Computed values

| Crystal | Case | Functional | Remark | Result |
|---|---|---|---|---|
| amorphous In-Zn-O with In:Zn = 1:2 | O atom (bonded to 1 In and 4 Zn; 2.83 Å from the defect) at an O vacancy holding one H (charge -1; as H on metal; the missing O was bonded to 2 In and 2 Zn; nearest metals Zn at 1.9 Å, In at 2.1 Å, In at 2.3 Å, Zn at 2.7 Å and Zn at 3.2 Å) | LAK on r²SCAN geometries | such values missed their lab check; a learned potential made the glass; it may ionize in a larger cell; metals trap two of the electrons, and in HSE06 such forms are almost never as stable as charge +1 | C_Q(¹⁷O) 1.00 MHz |
| amorphous multicomponent oxide with In, Ga and Zn cations in a mole ratio of 1:1:2 | O atom (bonded to 1 In and 3 Zn; 3.17 Å from the defect) at an O vacancy holding one H (charge -1; as H on metal; the missing O was bonded to 1 In, 1 Ga and 2 Zn; nearest metals In at 1.7 Å, Zn at 2.1 Å, Zn at 2.2 Å, Ga at 2.6 Å and Ga at 3.5 Å) | HSE06 on r²SCAN geometries | such values missed their lab check; a learned potential made the glass; metals trap two of the electrons, and in HSE06 such forms are almost never as stable as charge +1 | C_Q(¹⁷O) 3.43 MHz |
| amorphous Ga-Zn oxide (Ga:Zn = 1:2) | O atom (bonded to 1 Ga and 2 Zn; 2.92 Å from the defect) at interstitial H (charge -1; as H on metal; nearest metals Zn at 1.7 Å, Ga at 1.8 Å, Ga at 2.7 Å, Zn at 2.8 Å and Zn at 3.0 Å) | LAK on r²SCAN geometries | such values missed their lab check; a learned potential made the glass; usually not the lowest form at this charge; includes a lasting rearrangement of the glass | C_Q(¹⁷O) 3.79 MHz |
| amorphous multicomponent oxide with In, Ga and Zn cations in a mole ratio of 3:1:1 | O atom (bonded to 2 In and 2 Ga; 3.23 Å from the defect) at an O vacancy (charge +2; the missing O was bonded to 2 In and 1 Ga; nearest metals Ga at 1.8 Å, In at 2.0 Å, In at 2.5 Å, In at 3.4 Å and Zn at 3.5 Å) | LAK on r²SCAN geometries | such values missed their lab check; a learned potential made the glass; includes a lasting rearrangement of the glass | C_Q(¹⁷O) 3.72 MHz |
| amorphous Ga-Zn-O with Ga:Zn = 2:1 | O atom (bonded to 3 Ga at 1.84 to 1.89 Å) (the higher in coupling of 2 such), quenched structure 3, no defects | r²SCAN with semicore states | such values missed their lab check; a learned potential made the glass | C_Q(¹⁷O) 5.88 MHz |
| amorphous In-Ga-O with In:Ga = 1:5 | O atom (bonded to 3 Ga; 2.98 Å from the defect) at an O vacancy (charge +2; the missing O was bonded to 4 Ga; nearest metals Ga at 2.2 Å, Ga at 2.3 Å, Ga at 3.1 Å, Ga at 3.1 Å and Ga at 3.1 Å) | r²SCAN | such values missed their lab check; a learned potential made the glass; includes a lasting rearrangement of the glass | C_Q(¹⁷O) 6.19 MHz; electric field gradient asymmetry parameter 0.15 |
| amorphous multicomponent oxide with In, Ga and Zn cations in a mole ratio of 4:1:1 | O atom (bonded to 2 In, 1 Ga and 1 Zn; 3.74 Å from the defect) at interstitial H (charge +1; as a hydroxyl; nearest metals In at 2.4 Å, In at 2.6 Å, In at 2.7 Å, Ga at 2.8 Å and Ga at 2.8 Å) | HSE06 on r²SCAN geometries | such values missed their lab check; a learned potential made the glass; includes a lasting rearrangement of the glass | C_Q(¹⁷O) 3.83 MHz |
| amorphous In-Ga oxide (In:Ga = 2:1) | O atom (bonded to 3 In and 1 Ga at 1.93 to 2.44 Å), defect-free, quenched sample 6 | r²SCAN with semicore states | such values missed their lab check; a learned potential made the glass | C_Q(¹⁷O) 2.16 MHz |
| amorphous multicomponent oxide with In, Ga and Zn cations in a mole ratio of 2:1:3 | O atom (bonded to 2 In and 2 Zn; 3.79 Å from the defect) at an O vacancy holding two H (charge +2; as one H on metal and a hydroxyl; the missing O was bonded to 3 In and 1 Zn; nearest metals In at 2.0 Å, Zn at 2.3 Å, In at 2.4 Å, In at 2.8 Å and Zn at 2.8 Å) | HSE06 on r²SCAN geometries | such values missed their lab check; a learned potential made the glass | C_Q(¹⁷O) 3.53 MHz |
| amorphous In-Ga-O with In:Ga = 1:2 | O atom (bonded to 1 In and 2 Ga; to 3 Ga without the defect; 3.89 Å from the defect) at an O vacancy (charge 0; the missing O was bonded to 2 In and 1 Ga; nearest metals Ga at 1.6 Å, In at 1.7 Å, In at 2.7 Å, In at 2.9 Å and Ga at 3.4 Å) | r²SCAN | such values missed their lab check; a learned potential made the glass; the sign means little, as η is near 1 | C_Q(¹⁷O) -3.96 MHz; electric field gradient asymmetry parameter 0.98 |
| amorphous Ga-Zn-O with Ga:Zn = 5:1 | O atom (bonded to 2 Ga and 1 Zn at 1.86 to 1.94 Å), quenched structure 3, no defects | r²SCAN with semicore states | such values missed their lab check; a learned potential made the glass | C_Q(¹⁷O) 4.37 MHz |
| amorphous multicomponent oxide with In, Ga and Zn cations in a mole ratio of 5:1:6 | O atom (bonded to 1 In and 3 Zn at 1.98 to 2.19 Å), quenched structure 6, no defects | LAK on r²SCAN geometries | such values missed their lab check; a learned potential made the glass | C_Q(¹⁷O) 2.67 MHz |